Computed values

## CrTiSbO6 (P42nm)
Boltzmann equation in r2SCAN+U results
remark: without scattering by spins
lattice thermal conductivity anisotropy κ_max/κ_min at 300 K (r2SCAN+U): 1.12
lattice thermal conductivity κ_l along the lowest-conductivity direction, calculated with r²SCAN+U at 300 K: 20.93 W/(m K)
r2SCAN+U BTE lattice thermal conductivity κ_lat at 300 K, averaged over x, y and z: 21.79 W/(m K)

## kagome-staircase Mn3V2O8
Boltzmann equation in r2SCAN+U results
remark: without scattering by spins
lattice thermal conductivity anisotropy κ_max/κ_min at 300 K (r2SCAN+U): 1.23
lattice thermal conductivity κ_l along the lowest-conductivity direction, calculated with r²SCAN+U at 300 K: 3.68 W/(m K)
r2SCAN+U BTE lattice thermal conductivity κ_lat at 300 K, averaged over x, y and z: 4.07 W/(m K)

## farringtonite-type Co3(PO4)2
Boltzmann equation in r2SCAN+U results
remark: without scattering by spins
lattice thermal conductivity anisotropy κ_max/κ_min at 300 K (r2SCAN+U): 1.73
lattice thermal conductivity κ_l along the lowest-conductivity direction, calculated with r²SCAN+U at 300 K: 2.86 W/(m K)
r2SCAN+U BTE lattice thermal conductivity κ_lat at 300 K, averaged over x, y and z: 3.79 W/(m K)

## HfWO4 (I41/amd)
Boltzmann equation in r2SCAN+U results
remark: without scattering by spins
lattice thermal conductivity anisotropy κ_max/κ_min at 300 K (r2SCAN+U): 1.04
lattice thermal conductivity κ_l along the lowest-conductivity direction, calculated with r²SCAN+U at 300 K: 14.62 W/(m K)
r2SCAN+U BTE lattice thermal conductivity κ_lat at 300 K, averaged over x, y and z: 15.01 W/(m K)

## MgV5O10 (P1)
Boltzmann equation in r2SCAN+U results
remark: without scattering by spins
lattice thermal conductivity anisotropy κ_max/κ_min at 300 K (r2SCAN+U): 1.69
lattice thermal conductivity κ_l along the lowest-conductivity direction, calculated with r²SCAN+U at 300 K: 2.44 W/(m K)
r2SCAN+U BTE lattice thermal conductivity κ_lat at 300 K, averaged over x, y and z: 3.49 W/(m K)

## GaMoO3 (C2/c)
Boltzmann equation in r2SCAN+U results
remark: without scattering by spins
lattice thermal conductivity anisotropy κ_max/κ_min at 300 K (r2SCAN+U): 1.48
lattice thermal conductivity κ_l along the lowest-conductivity direction, calculated with r²SCAN+U at 300 K: 11.83 W/(m K)
r2SCAN+U BTE lattice thermal conductivity κ_lat at 300 K, averaged over x, y and z: 14.49 W/(m K)

## Li2TiV2O6 (C2/m)
Boltzmann equation in r2SCAN+U results
remark: without scattering by spins
lattice thermal conductivity anisotropy κ_max/κ_min at 300 K (r2SCAN+U): 4.71
lattice thermal conductivity κ_l along the lowest-conductivity direction, calculated with r²SCAN+U at 300 K: 2.06 W/(m K)
r2SCAN+U BTE lattice thermal conductivity κ_lat at 300 K, averaged over x, y and z: 6.79 W/(m K)

## CrZrO4 (C2/c)
Boltzmann equation in r2SCAN+U results
remark: without scattering by spins
lattice thermal conductivity anisotropy κ_max/κ_min at 300 K (r2SCAN+U): 1.62
lattice thermal conductivity κ_l along the lowest-conductivity direction, calculated with r²SCAN+U at 300 K: 5.51 W/(m K)
r2SCAN+U BTE lattice thermal conductivity κ_lat at 300 K, averaged over x, y and z: 6.99 W/(m K)

## Fe2GeO5 (P-1)
Boltzmann equation in r2SCAN+U results
remark: without scattering by spins
lattice thermal conductivity anisotropy κ_max/κ_min at 300 K (r2SCAN+U): 1.38
lattice thermal conductivity κ_l along the lowest-conductivity direction, calculated with r²SCAN+U at 300 K: 7.20 W/(m K)
r2SCAN+U BTE lattice thermal conductivity κ_lat at 300 K, averaged over x, y and z: 8.30 W/(m K)

## wurtzite CoO (P63mc)
Boltzmann equation in r2SCAN+U results
remark: without scattering by spins
lattice thermal conductivity anisotropy κ_max/κ_min at 300 K (r2SCAN+U): 1.14
lattice thermal conductivity κ_l along the lowest-conductivity direction, calculated with r²SCAN+U at 300 K: 52.73 W/(m K)
r2SCAN+U BTE lattice thermal conductivity κ_lat at 300 K, averaged over x, y and z: 55.12 W/(m K)